Simulation summary

crystal & space group & case & theory & remark & result \\
\hline
rhombohedral LaMg$_3$Bi$_3$ & R-3, no. 148 & bismuth vacancy ($\mathrm{V_{Bi}}$) & r2SCAN+rVV10 with HSE06 band edges & - & emission width at 300 K (hole capture at charge 0) 0.27 eV \\
Sr2NiMoO6 & I4/m & (100) surface, ending in O over O, from the bulk band edges & HSE06 & - & electron affinity 3.51 eV \\
AgAuCl4 & C2/c & Ag vacancy & r2SCAN+rVV10 with HSE06 band edges & further charges may be stable & transition level above valence band (0/-1) 0.87 eV; transition level below conduction band (0/-1) 0.91 eV \\
orthorhombic Ti$_2$ZnGa$_3$ & Cmmm, no. 65 & (001) facet, top layer ZnGa$_2$, then Ti$_2$Ga & r2SCAN & - & work function 4.25 eV \\
SmHIBr & R3m & - & r2SCAN+rVV10 & 4f levels left out & exfoliation energy 14.1 meV/Å²; exfoliation energy 48 meV/atom; layer step in vacuum level 0.18 eV; layer thickness between outermost nuclei 4.07 Å \\
cubic HfSb & P2$_1$3, no. 198 & neutral antimony vacancy ($\mathrm{V_{Sb}}$), Sb-rich limit & r2SCAN & - & unrelaxed formation energy 3.18 eV \\
hexagonal La$_2$O$_3$ & - & strontium–aluminum complex ($\mathrm{Sr_{La}}$–$\mathrm{Al_{La}}$) & HSE06 & the host may rearrange around Al_La–Sr_La(+1); the host may rearrange around Sr_La(+1) & binding energy (positive if they attract) (Fermi level at the host's own trapped hole's level) 0.34 eV \\
monoclinic Ge$_2$SiAs$_3$ & C2/m, no. 12 & arsenic vacancy ($\mathrm{V_{As}}$), 4i site at (0.34, 0, 0.95), under the growth conditions most favorable for the defect & r2SCAN+rVV10 with HSE06 band edges & - & formation energy with Fermi level at valence band top (charge +1) 2.40 eV; formation energy with Fermi level at valence band top (charge 0) 2.30 eV; formation energy with Fermi level at valence band top (charge -1) 2.66 eV; formation energy with Fermi level at valence band top (charge -2) 3.48 eV; formation energy with Fermi level at valence band top (charge -3) 4.64 eV \\
monoclinic Na$_2$O$_2$·8H$_2$O & C2/c, no. 15 & (001) facet, top layer OH (out of O$_2$H$_3$), then O$_2$H$_3$, from the bulk band edges & r2SCAN+rVV10 & - & ionization energy 5.01 eV \\
pyrite-type PtP$_2$ & - & (111) facet, top layer 3 P, then P, from the bulk band edges & HSE06 & - & ionization energy 5.86 eV \\
tetragonal Si$_2$BAs & I-42d, no. 122 & As_Si–Si_As double antisite, charge: 0 & r2SCAN & - & energy to exchange two nearby atoms 0.85 eV \\
tetragonal AgCuZnSnTe$_4$ & I-4, no. 82 & lithium on the zinc site ($\mathrm{Li_{Zn}}$) & r2SCAN+rVV10 with HSE06 band edges & - & transition level above valence band (0/-1) 0.06 eV; transition level below conduction band (0/-1) 0.38 eV \\
CaP2O6 & Cc & Na on Ca's site, site 4a at 0 0.05 0 & r2SCAN with HSE06 band edges & further charges may be stable & zero phonon line (electron capture at charge 0) 5.68 eV; relaxation energy (electron capture at charge 0) 1.64 eV; mean phonon energy (electron capture at charge 0) 93 meV; lower bound on the Huang Rhys factor (electron capture at charge 0) 17.7; classical barrier to nonradiative capture (electron capture at charge 0) 2.48 eV; emission peak if radiative (electron capture at charge 0) 4.04 eV \\
rhombohedral Sr$_2$RhRuO$_6$ & R-3, no. 148 & (10-14) facet, top layer a half layer of O, then a half layer of O and Sr$_2$RhRuO$_2$ & r2SCAN & - & tensile surface stress averaged over directions -1.4 N/m \\
hafnon (HfSiO$_4$) & - & silicon–silicon complex ($\mathrm{Si_{Hf}}$–$\mathrm{Si_{Hf}}$) & HSE06 & some electrons of Si_Hf–Si_Hf(-4) may be the host's own; Si_Hf–Si_Hf(-4) may not be converged & net spin moment (charge -4) 0 μB \\
monoclinic CoPd$_2$Te$_6$ & C2/m, no. 12 & - & r2SCAN+rVV10 & - & formation energy -0.29 eV per atom \\
HfNi2Si2 & I4/mmm & (101) surface, ending in half a plane of Hf over Ni & r2SCAN & - & tensile surface stress averaged over directions 0.8 N/m \\
Pb$_{0.255}$Ba$_{0.745}$S & Fm-3m, no. 225 & randomly mixed alloy & r2SCAN+rVV10 & - & mean nearest neighbour distances (Pb–S) 3.09 Å; mean nearest neighbour distances (Ba–S) 3.17 Å \\
NaCu2(SeO4)2(OH)2 & C2/m & (20-3) surface, ending in OH (out of O5H) over 4 O (out of O5H) and Se, from the bulk band edges & r2SCAN & - & ionization energy 6.99 eV \\
rhombohedral PbZrO$_3$ & R-3, no. 148 & (0001) facet, top layer Pb, then 3 O & r2SCAN+rVV10 & - & cleavage energy 22.0 meV/Å²; tensile surface stress averaged over directions 0.7 N/m \\
diamond cubic Si & Fd-3m & Al on Si's site next to Al on Si's site & r2SCAN & - & lowest energy found relative to the nearest pair (charge -2, 3.85 Å apart) -0.52 eV; lowest energy found relative to the nearest pair (charge -2, 4.52 Å apart) -0.60 eV; lowest energy found relative to the nearest pair (charge -2, 5.45 Å apart) -0.62 eV \\
tetragonal Zr$_3$Sb & I-4, no. 82 & (110) facet, top layer Zr, then Zr and ZrSb & r2SCAN & - & work function 3.40 eV \\
tetragonal Sc$_2$FeRh$_5$B$_2$ & P4/mbm, no. 127 & (210) facet, top layer Sc, then FeRh (out of FeRh$_3$) and Sc & r2SCAN & - & work function 4.00 eV \\
weberite-type La$_3$TaO$_7$ & - & (001) facet, top layer 2 O, then LaTa and, on the other side, top layer La$_2$O$_3$, then 2 O & r2SCAN & - & mean surface energy 1.19 J/m²; filled surface states above valence top 0.48 eV; mean tensile surface stress averaged over directions -0.1 N/m \\